Task: estimate the BLYP+D3 result for Ba2I2SSe (C2, no. 5).
Answer: ΔE_mix vs. C2/m BaSI and C2/m BaSeI 7.592 meV per atom